Q: What does GGA-PBEsol give for neutral Nb on the Na site in Nb2LiNaO6 (R3) (vs. pure elements, 40 atoms/cell)?
A: The E_form is 1.88 eV.

Task: estimate the MACE-MPA-0 (machine-learned potential) result for a neutral vacancy on the In sublattice (site 4 of 5) in In5PAs3Sb (Cm) (vs. pure elements, 30 atoms/cell).
Answer: E_form 1.56 eV

Task: estimate the GGA-PBEsol result for neutral interstitial As in CuZrSiAs (P4/nmm) (vs. pure elements, 32 atoms/cell).
Answer: E_form 3.59 eV

Task: estimate the r²SCAN result for a neutral vacancy on the Sr sublattice in tetragonal strontium molybdate (vs. pure elements, 24 atoms/cell).
Answer: E_form 11.88 eV

Task: estimate the DFT-LDA result for a neutral vacancy on the Ta sublattice in Ta4N5 (I4/m) (36-atom cell, Ta-rich growth conditions) (remark: doubtful: it includes the strain energy of another functional's geometry).
Answer: E_form 3.32 eV

Q: What does GGA-PBE give for a neutral vacancy on the O sublattice (site 4 of 4) in LiNaI6O16 (P-4) (vs. pure elements, 24 atoms/cell)?
A: The E_form is 1.69 eV.

Task: estimate the r2SCAN+D4 result for neutral Sb on the Bi site in Al3GaSb3Bi (Pmm2) (vs. pure elements, 32 atoms/cell) (remark: doubtful: it includes the strain energy of another functional's geometry).
Answer: E_form -0.59 eV

Q: What does PET-OMat-S (machine-learned potential) give for a neutral Te vacancy (next to 3 V) in FeVTe4 (P-6m2) (24-atom cell, from the pure elements) (remark: doubtful: it includes the strain energy of another functional's geometry)?
A: The E_form is 1.44 eV.

Task: estimate the r2SCAN+rVV10 result for a neutral C vacancy (site 4 of 4) in Sn5C4Ge (Cm) (30-atom cell, from the pure elements).
Answer: E_form -0.17 eV

Task: estimate the GGA-PBEsol result for neutral interstitial O in B4 magnesium oxide (36-atom cell, O-rich growth conditions).
Answer: E_form 1.35 eV

Task: estimate the PBE+D3(BJ) result for a neutral vacancy on the Se sublattice (site 3 of 3) in W4S5Se3 (P3m1) (vs. pure elements, 36 atoms/cell).
Answer: E_form 2.69 eV

Q: What does PET-OMat-S (machine-learned potential) give for a neutral vacancy on the Cl sublattice in B1 silver chloride (32-atom cell, Ag-rich growth conditions)?
A: The E_form is 0.45 eV.